Relaxed structures from a DFT study of a regular Si-O bond near the interface of amorphous HfO2 on amorphous SiO2

They can include metastable forms and reference structures, such as a clean host or a free molecule. Learned potentials proposed many of the starting structures, and made any amorphous part.

A reaction's end (H3Hf40NO150Si35), relaxed in r2SCAN:
229
Lattice="11 0 0 0 11 0 0 0 24.3671" pbc="T T T"
O 3.811 5.862 0.012
Hf 7.957 7.425 0.101
Si 7.952 2.408 0.234
O 6.966 3.708 0.172
Hf 3.279 10.777 0.242
O 0.798 8.664 0.526
O 1.095 3.306 0.585
Hf 4.292 7.583 0.913
O 7 1.266 0.952
O 9.273 2.841 1.105
Hf 10.534 4.69 1.129
O 6.186 8.151 1.177
O 1.517 0.278 1.269
Hf 10.767 10.297 1.257
O 9.001 8.728 1.357
O 8.654 5.886 1.457
Hf 7.264 10.14 1.479
O 3.459 9.318 1.833
O 3.932 0.895 1.883
O 9.053 0.171 1.952
Hf 2.172 2.122 2.077
O 0.601 5.91 2.28
O 4.152 3.379 2.502
O 3.401 6.742 2.513
Hf 5.622 1.968 2.705
O 5.812 10.807 2.911
O 0.185 1.571 3.002
O 7.355 3.007 2.994
O 0.153 9.113 2.958
Hf 9.236 1.909 3.118
O 9.78 4.17 3.218
Hf 7.839 4.982 3.175
Hf 1.583 7.628 3.246
O 7.534 9.159 3.281
O 1.613 3.571 3.414
Hf 9.3 8.267 3.41
Hf 3.691 10.473 3.505
O 5.911 5.487 3.594
Hf 3.92 5.056 3.666
O 2.517 1.024 3.931
Hf 0.347 4.997 4.34
O 8.282 6.657 4.303
O 8.174 0.585 4.351
O 10.866 7.102 4.428
O 2.711 8.797 4.451
O 5.329 1.69 4.633
O 2.141 6.011 4.623
Hf 6.647 10.103 4.839
Hf 1.081 1.992 4.997
O 9.95 2.347 5.189
O 4.658 10.19 5.217
O 3.856 3.883 5.33
O 9.236 9.067 5.308
O 7.583 4.42 5.425
O 6.109 8.179 5.414
O 4.443 6.295 5.569
O 0.248 0.173 5.699
Hf 6.499 6.221 5.666
O 1.235 3.878 5.825
O 10.128 5.292 6.041
Hf 9.166 0.342 6.089
Hf 4.087 8.375 6.124
Hf 4.418 2.187 6.346
Hf 9.787 7.295 6.256
O 2.396 1.627 6.619
Hf 9.01 3.622 6.57
Hf 2.727 5.146 6.595
O 7.26 10.645 6.688
O 7.982 6.781 7.052
O 0.451 8.028 7.117
O 8.343 1.822 7.172
Hf 0.791 10.073 7.242
O 2.746 9.723 7.329
O 4.853 0.55 7.546
O 3.127 7.013 7.457
O 5.894 2.875 7.582
O 9.76 10.281 7.761
O 3.394 3.663 7.94
O 5.051 8.739 7.884
O 10.968 3.027 8
O 1.235 5.467 8.031
O 5.789 5.751 8.082
Hf 6.73 0.967 8.238
Hf 1.788 2.224 8.495
O 8.75 4.231 8.496
O 0.829 0.453 8.707
Hf 1.624 7.378 8.787
Hf 3.987 10.309 8.948
Hf 7.748 6.036 8.959
O 9.774 6.506 9.138
Hf 5.085 3.988 9.233
Hf 10.767 4.598 9.225
Hf 4.849 7.337 9.312
O 3.271 1.221 9.508
O 3.125 8.47 9.639
O 0.378 8.916 9.574
O 6.059 10.448 9.627
O 8.398 1.091 9.665
Hf 10.042 10.774 9.748
O 6.898 7.61 9.794
O 3.738 5.767 9.937
O 5.937 2.18 10.032
O 6.834 4.617 10.2
O 1.332 3.467 10.282
O 0.99 6.213 10.472
Hf 7.933 2.895 10.58
O 8.998 9.234 10.66
Hf 10.352 7.638 10.847
O 9.811 3.636 10.886
O 3.95 3.584 10.963
Hf 6.992 9.339 11.027
O 10.786 0.809 11.212
O 5.058 8.282 11.231
O 3.863 10.538 11.281
Hf 4.143 1.62 11.38
Hf 2.493 4.96 11.389
O 8.938 6.478 11.755
Hf 0.224 2.548 11.933
Si 4.136 9.233 12.195
O 7.408 10.811 12.315
O 2.356 1.884 12.384
O 7.799 2.397 12.437
O 0.299 7.851 12.528
O 5.388 1.463 12.878
O 7.26 8.04 12.877
O 0.917 4.282 12.961
O 2.853 8.665 12.993
Si 6.955 1.159 13.094
O 3.205 5.556 13.099
Si 8.361 6.838 13.203
O 5.248 9.545 13.376
H 8.695 10.063 13.775
Si 1.859 1.434 13.903
O 0.33 1.911 13.851
O 5.111 6.993 13.884
O 7.659 5.63 14.011
Si 6.049 8.27 14.008
O 1.958 10.856 14.023
Si 0.051 7.524 14.079
O 9.436 7.489 14.22
Si 4.182 5.774 14.34
O 9.694 4.111 14.387
Si 2.247 9.331 14.362
Si 0.286 4.53 14.478
O 5.002 4.408 14.649
O 7.295 1.06 14.68
O 0.547 6.112 14.652
O 8.964 10.051 14.703
O 0.899 8.632 14.894
O 2.824 2.146 14.973
Si 8.4 4.729 15.151
N 6.811 8.303 15.466
O 3.366 9.293 15.523
Si 8.298 0.212 15.611
H 7.761 8.608 15.588
O 7.262 3.767 15.805
O 3.553 6.235 15.784
O 0.792 3.952 15.92
Si 5.652 3.819 16.016
O 9.509 1.054 16.238
H 6.306 8.056 16.299
O 5.05 2.351 16.357
O 9.041 5.573 16.374
Si 3.467 2.006 16.453
O 7.597 10.624 16.947
O 3.134 0.533 17.004
Si 3.555 9.982 16.97
O 5.173 4.798 17.244
O 0.696 1.656 17.295
Si 1.136 3.216 17.318
Si 4.228 6.123 17.256
O 5.114 10.023 17.266
O 2.756 3.13 17.407
Si 10.263 1.025 17.649
O 5.259 7.327 17.659
Si 8.982 5.858 17.949
O 2.711 9.088 18.009
Si 6.466 10.322 18.033
O 7.658 6.664 18.271
O 3.07 6.388 18.366
O 10.269 6.718 18.396
O 10.388 10.627 18.468
O 9.499 2.015 18.673
O 0.411 3.824 18.664
O 8.887 4.518 18.83
Si 6.408 7.454 18.812
O 6.822 9.005 18.911
Si 2.721 7.848 19.044
O 6.323 0.517 19.106
Si 9.951 3.422 19.314
O 1.287 7.705 19.708
Si 10.744 7.318 19.815
Si 9.988 10.274 20.012
O 5.929 6.873 20.241
O 3.766 8.291 20.211
O 9.94 8.675 20.171
O 8.545 10.848 20.395
Si 7.135 0.602 20.499
O 7.341 2.171 20.783
O 9.781 3.234 20.929
O 10.481 6.231 21.004
O 0.041 10.947 21.055
Si 4.751 7.468 21.194
Si 8.376 2.982 21.713
O 6.311 10.897 21.697
O 3.866 6.271 21.817
O 7.705 4.397 22.111
O 5.444 8.462 22.279
Si 0.438 0.306 22.576
O 0.948 1.857 22.622
Si 10.59 6.616 22.588
O 0.951 7.562 22.556
O 2.492 4.114 22.792
O 5.109 4.191 22.766
Si 6.112 9.827 22.875
O 1.746 10.278 22.948
Si 3.782 5.112 22.959
O 9.293 7.436 23.047
O 8.505 2.115 23.095
Si 6.579 4.644 23.254
Si 1.595 8.662 23.511
Si 1.876 2.819 23.553
O 10.717 5.394 23.659
O 6.609 6.176 23.692
O 10.398 10.92 23.722
O 3.181 8.566 23.835
O 7.44 9.469 23.758
O 5.151 10.49 24.005
O 3.006 1.854 24.199

A reaction's end (H3Hf40NO150Si35), relaxed in HSE06:
229
Lattice="11 0 0 0 11 0 0 0 24.3671" pbc="T T T"
O 7.017 3.701 0.037
Si 7.989 2.4 0.146
Hf 8.024 7.369 0.166
Hf 3.336 10.809 0.22
O 1.184 3.286 0.565
O 0.837 8.785 0.632
O 7.036 1.289 0.91
Hf 4.326 7.636 0.902
O 9.291 2.83 1.06
Hf 10.586 4.63 1.173
O 6.239 8.04 1.212
O 1.67 0.304 1.287
O 9.017 8.728 1.422
Hf 10.842 10.463 1.424
O 8.707 5.853 1.516
Hf 7.267 10.117 1.482
O 3.999 0.947 1.864
O 3.497 9.339 1.862
O 9.004 0.165 1.99
Hf 2.244 2.147 2.062
O 0.648 5.889 2.306
O 4.153 3.425 2.525
O 3.434 6.753 2.479
Hf 5.65 1.996 2.694
O 0.139 1.386 2.896
O 5.841 10.844 2.931
O 7.371 3.047 2.973
O 0.181 9.166 3.027
Hf 9.223 1.905 3.098
O 9.81 4.14 3.231
Hf 7.901 4.995 3.232
Hf 1.608 7.658 3.224
O 7.524 9.166 3.311
O 1.482 3.472 3.399
Hf 9.319 8.314 3.425
Hf 3.728 10.5 3.49
O 5.984 5.542 3.634
Hf 4.016 5.138 3.674
O 2.538 1.049 3.906
Hf 0.388 5.007 4.332
O 8.174 0.623 4.367
O 8.339 6.699 4.35
O 10.909 7.125 4.41
O 2.755 8.797 4.443
O 5.34 1.731 4.622
O 2.191 6.008 4.592
Hf 6.668 10.136 4.85
Hf 1.115 1.992 4.989
O 9.995 2.345 5.165
O 4.679 10.208 5.209
O 3.892 3.924 5.317
O 9.27 9.113 5.329
O 7.647 4.455 5.442
O 6.141 8.21 5.458
O 4.483 6.327 5.562
O 0.284 0.19 5.702
Hf 6.552 6.263 5.699
O 1.285 3.894 5.81
O 10.182 5.316 6.026
Hf 9.2 0.365 6.08
Hf 4.119 8.406 6.12
Hf 9.831 7.319 6.227
Hf 4.453 2.239 6.338
O 2.432 1.671 6.609
Hf 9.086 3.642 6.572
Hf 2.767 5.179 6.573
O 7.298 10.689 6.695
O 8.05 6.813 7.068
O 0.478 8.067 7.11
O 8.384 1.861 7.158
O 2.769 9.73 7.346
Hf 0.819 10.106 7.251
O 4.883 0.597 7.531
O 3.195 7.034 7.464
O 5.922 2.915 7.591
O 9.804 10.349 7.771
O 3.437 3.712 7.933
O 5.078 8.786 7.885
O 0.024 3.077 8.007
O 1.272 5.536 7.996
O 5.849 5.792 8.077
Hf 6.764 1.014 8.223
Hf 1.844 2.275 8.494
O 8.817 4.285 8.481
O 0.889 0.499 8.704
Hf 1.686 7.436 8.763
Hf 4.026 10.36 8.938
Hf 7.805 6.064 8.961
Hf 5.12 4.034 9.246
Hf 10.847 4.664 9.216
O 9.828 6.546 9.177
Hf 4.902 7.391 9.309
O 3.333 1.295 9.51
O 8.434 1.15 9.645
O 0.439 8.972 9.558
O 6.093 10.485 9.581
O 3.189 8.506 9.655
Hf 10.093 10.853 9.738
O 6.93 7.641 9.775
O 3.832 5.799 9.94
O 5.974 2.238 10.046
O 6.885 4.652 10.189
O 1.405 3.567 10.268
O 1.086 6.279 10.448
Hf 7.984 2.938 10.575
O 9.073 9.3 10.637
Hf 10.415 7.701 10.827
O 9.854 3.731 10.875
O 3.989 3.658 11.031
Hf 7.054 9.378 10.961
O 10.823 0.934 11.168
O 5.124 8.355 11.274
O 3.906 10.599 11.271
Hf 4.189 1.682 11.396
Hf 2.617 5.105 11.462
O 8.934 6.623 11.731
Hf 0.29 2.66 11.873
Si 4.186 9.315 12.205
O 7.345 10.877 12.177
O 2.368 1.866 12.355
O 7.862 2.43 12.427
O 0.392 7.788 12.513
O 5.443 1.564 12.893
O 7.263 8.172 12.909
Si 7.004 1.19 13.039
O 1.067 4.37 12.959
O 3.496 5.945 13.039
O 2.916 8.729 13.009
Si 8.365 6.968 13.177
O 5.224 9.719 13.421
Si 1.797 1.391 13.831
O 0.327 2.025 13.788
O 1.705 10.808 13.9
O 7.695 5.74 13.963
Si 0.058 7.51 14.046
Si 6.215 8.656 14.108
O 9.444 7.681 14.162
O 9.672 4.127 14.263
Si 2.199 9.363 14.333
Si 0.268 4.504 14.426
Si 4.356 6.058 14.398
O 5.428 7.301 14.425
O 7.439 0.929 14.575
O 5.05 4.604 14.601
O 0.437 6.092 14.668
O 2.813 1.937 14.93
O 0.908 8.579 14.897
Si 8.386 4.743 15.064
O 7.148 9.368 15.229
O 3.259 9.43 15.538
O 7.224 3.772 15.662
Si 7.686 10.86 15.727
O 0.74 3.864 15.829
O 3.584 6.345 15.813
Si 5.62 3.861 15.931
O 4.99 2.392 16.199
O 9.228 10.931 16.248
O 8.992 5.59 16.27
H 8.784 8.103 16.254
Si 3.456 1.936 16.406
O 0.367 1.41 16.835
H 10.318 8.023 16.78
O 6.829 0.192 17.041
O 3.24 0.512 17.112
Si 0.963 2.922 17.122
N 9.354 7.899 17.065
Si 3.374 9.922 17.064
O 5.072 4.71 17.214
Si 4.343 6.165 17.246
O 2.569 2.922 17.326
Si 10.039 0.693 17.448
O 5.603 7.145 17.496
O 4.835 9.619 17.606
H 9.167 8.607 17.762
Si 9.108 5.979 17.852
O 2.385 9.076 18.018
O 9.188 1.846 18.202
Si 6.17 10.265 18.167
O 8.899 4.421 18.437
O 3.269 6.543 18.397
O 0.284 3.385 18.51
O 10.528 6.354 18.584
O 7.068 8.988 18.585
O 10.391 10.594 18.596
O 7.858 6.542 18.694
Si 6.579 7.443 18.749
Si 9.727 3.195 18.967
Si 2.697 7.901 19.104
O 5.956 0.175 19.464
Si 10.824 7.16 19.93
O 1.368 7.563 19.888
O 9.992 8.558 20.136
Si 9.927 10.174 20.1
O 5.913 7.126 20.183
O 3.729 8.468 20.23
O 8.425 10.688 20.394
Si 7.024 0.452 20.634
O 9.603 2.99 20.59
O 7.208 2.036 20.744
O 10.532 6.171 21.176
Si 4.724 7.589 21.16
O 10.883 10.879 21.206
Si 8.313 2.881 21.561
O 3.881 6.331 21.724
O 7.702 4.323 21.933
O 6.345 10.931 21.991
O 5.4 8.487 22.343
O 0.972 1.889 22.592
Si 0.411 0.352 22.653
O 5.145 4.264 22.677
Si 10.658 6.623 22.718
O 1.013 7.56 22.7
O 2.547 4.153 22.781
Si 3.827 5.183 22.883
O 8.54 2.107 22.996
Si 6.149 9.747 23.03
O 1.721 10.321 22.978
Si 6.647 4.645 23.123
O 9.399 7.486 23.161
Si 1.944 2.831 23.505
O 6.775 6.164 23.568
Si 1.589 8.735 23.599
O 10.758 5.384 23.756
O 7.516 9.367 23.806
O 10.452 0.066 23.889
O 3.189 8.673 23.864
O 3.086 1.842 24.096
O 3.889 5.957 24.29
O 5.289 10.33 24.288

A reaction's end (H3Hf40NO150Si35), relaxed in HSE06:
229
Lattice="11 0 0 0 11 0 0 0 24.3671" pbc="T T T"
O 3.822 5.875 -0.001
Hf 7.954 7.425 0.096
Si 7.946 2.408 0.231
O 6.957 3.701 0.16
Hf 3.279 10.783 0.239
O 0.789 8.676 0.505
O 1.086 3.306 0.578
Hf 4.29 7.59 0.908
O 7.002 1.268 0.955
O 9.263 2.849 1.1
Hf 10.528 4.697 1.124
O 6.184 8.149 1.168
Hf 10.769 10.297 1.245
O 1.521 0.273 1.272
O 8.991 8.734 1.354
O 8.658 5.891 1.466
Hf 7.268 10.141 1.48
O 3.474 9.328 1.824
O 9.056 0.172 1.945
O 3.931 0.902 1.884
Hf 2.164 2.119 2.075
O 0.603 5.903 2.283
O 4.157 3.39 2.513
O 3.401 6.743 2.505
Hf 5.616 1.973 2.708
O 0.153 9.099 2.938
O 5.814 10.812 2.91
O 0.181 1.567 3
O 7.353 3.009 2.992
Hf 9.234 1.907 3.109
O 9.781 4.167 3.211
Hf 7.845 4.978 3.184
Hf 1.585 7.621 3.249
O 7.534 9.165 3.28
O 1.601 3.558 3.414
Hf 9.301 8.274 3.406
Hf 3.69 10.477 3.499
O 5.921 5.5 3.601
Hf 3.933 5.067 3.672
O 2.511 1.024 3.925
O 8.178 0.586 4.347
Hf 0.352 4.993 4.327
O 8.286 6.668 4.303
O 10.869 7.102 4.418
O 2.714 8.797 4.439
O 5.314 1.688 4.631
O 2.146 6.007 4.617
Hf 6.646 10.109 4.835
Hf 1.079 1.992 4.991
O 9.947 2.348 5.185
O 4.657 10.181 5.205
O 3.86 3.893 5.336
O 9.246 9.064 5.302
O 7.594 4.432 5.413
O 6.11 8.188 5.423
O 4.449 6.301 5.567
O 0.243 0.182 5.703
Hf 6.507 6.237 5.654
O 1.235 3.88 5.818
O 10.133 5.292 6.022
Hf 9.162 0.355 6.089
Hf 4.085 8.379 6.125
Hf 9.786 7.291 6.239
Hf 4.412 2.191 6.347
O 2.393 1.634 6.618
Hf 9.017 3.63 6.562
Hf 2.723 5.144 6.594
O 7.264 10.66 6.677
O 7.991 6.77 7.051
O 0.437 8.033 7.116
O 8.339 1.836 7.168
Hf 0.784 10.077 7.239
O 2.737 9.713 7.331
O 4.852 0.552 7.545
O 3.123 7.009 7.451
O 5.885 2.873 7.585
O 9.764 10.3 7.76
O 3.393 3.663 7.941
O 5.042 8.737 7.886
O 10.981 3.032 8.011
O 1.232 5.475 8.03
O 5.789 5.752 8.102
Hf 6.727 0.97 8.237
Hf 1.792 2.224 8.498
O 8.767 4.246 8.482
O 0.834 0.45 8.707
Hf 1.622 7.385 8.779
Hf 3.987 10.306 8.944
Hf 7.749 6.032 8.96
Hf 5.089 3.986 9.236
Hf 10.772 4.602 9.233
O 9.771 6.5 9.167
Hf 4.85 7.336 9.316
O 3.272 1.218 9.513
O 3.127 8.466 9.636
O 0.375 8.915 9.573
O 6.058 10.447 9.621
O 8.394 1.087 9.659
Hf 10.049 10.777 9.748
O 6.895 7.607 9.795
O 3.753 5.762 9.949
O 5.941 2.181 10.03
O 6.848 4.603 10.192
O 1.334 3.475 10.291
O 0.999 6.219 10.467
Hf 7.936 2.881 10.586
O 9.002 9.237 10.658
O 9.812 3.628 10.88
Hf 10.355 7.639 10.856
O 3.949 3.578 10.96
Hf 6.995 9.336 11.021
O 10.779 0.823 11.206
O 5.059 8.291 11.23
O 3.866 10.537 11.282
Hf 4.14 1.618 11.384
Hf 2.501 4.964 11.388
O 8.944 6.486 11.769
Hf 0.229 2.553 11.938
Si 4.136 9.236 12.197
O 7.404 10.8 12.318
O 2.356 1.883 12.396
O 7.803 2.38 12.437
O 0.304 7.836 12.536
O 5.394 1.458 12.87
O 7.259 8.036 12.874
O 0.906 4.286 12.967
O 2.853 8.677 12.996
Si 6.956 1.15 13.092
O 3.208 5.536 13.106
Si 8.364 6.843 13.212
O 5.243 9.535 13.38
H 8.676 10.076 13.77
Si 1.851 1.43 13.91
O 0.331 1.925 13.856
O 5.113 6.98 13.865
O 7.668 5.632 14.017
Si 6.044 8.258 13.998
O 1.918 10.852 14.011
Si 0.05 7.516 14.085
O 9.437 7.495 14.225
Si 4.189 5.766 14.338
O 9.692 4.109 14.412
Si 2.235 9.338 14.36
Si 0.282 4.525 14.487
O 7.295 1.057 14.677
O 5.005 4.402 14.655
O 0.537 6.106 14.662
O 8.955 10.055 14.692
O 0.899 8.622 14.896
O 2.823 2.113 14.988
Si 8.397 4.734 15.163
N 6.804 8.292 15.456
O 3.345 9.325 15.524
Si 8.292 0.206 15.608
H 7.75 8.609 15.572
O 7.258 3.772 15.811
O 3.575 6.239 15.782
O 0.799 3.952 15.925
Si 5.651 3.814 16.021
O 9.504 1.036 16.244
H 6.306 8.04 16.289
O 5.045 2.35 16.361
O 9.025 5.583 16.385
Si 3.466 1.999 16.468
O 7.581 10.615 16.932
O 3.142 0.536 17.043
Si 3.547 9.984 16.979
O 5.169 4.787 17.248
O 0.693 1.654 17.283
Si 1.135 3.21 17.319
Si 4.24 6.118 17.255
O 5.105 10.005 17.27
O 2.752 3.124 17.413
Si 10.267 1.019 17.647
O 5.281 7.309 17.658
Si 8.986 5.854 17.961
O 2.707 9.081 18.01
Si 6.46 10.31 18.024
O 7.67 6.653 18.312
O 3.083 6.389 18.359
O 10.272 6.711 18.404
O 10.402 10.627 18.468
O 9.506 2.007 18.669
O 0.415 3.807 18.668
O 8.898 4.504 18.822
Si 6.415 7.449 18.818
O 6.826 8.999 18.9
Si 2.725 7.841 19.04
O 6.326 0.505 19.096
Si 9.955 3.409 19.313
O 1.296 7.683 19.704
Si 10.752 7.315 19.817
Si 9.998 10.276 20.008
O 5.929 6.881 20.246
O 3.764 8.287 20.207
O 9.964 8.679 20.167
O 8.55 10.836 20.381
Si 7.138 0.583 20.488
O 7.339 2.147 20.783
O 9.771 3.221 20.924
O 10.481 6.239 21.011
O 0.041 10.955 21.054
Si 4.746 7.467 21.192
Si 8.367 2.967 21.707
O 6.316 10.87 21.677
O 3.865 6.267 21.807
O 7.693 4.378 22.096
O 5.431 8.455 22.284
O 0.95 7.573 22.549
Si 0.448 0.316 22.569
O 0.965 1.863 22.61
Si 10.59 6.63 22.591
O 2.497 4.117 22.799
O 5.106 4.194 22.759
Si 6.103 9.821 22.867
O 1.75 10.285 22.938
Si 3.785 5.117 22.954
O 9.295 7.447 23.049
O 8.498 2.114 23.095
Si 6.578 4.636 23.244
Si 1.592 8.674 23.5
Si 1.876 2.825 23.555
O 10.718 5.414 23.664
O 6.627 6.164 23.683
O 10.413 10.939 23.717
O 3.171 8.577 23.84
O 7.425 9.466 23.758
O 5.139 10.502 23.977
O 2.997 1.862 24.214
